Simulation summary

gaseous W(CO)(PH3)⁻ (doublet, anion of: carbonyl(phosphine)tungsten) was studied in B2GP-PLYP-D3(BJ)//ωB97X-D3(BJ), where its electronic spin-state splitting E_quartet − E_doublet equals 0.30 eV.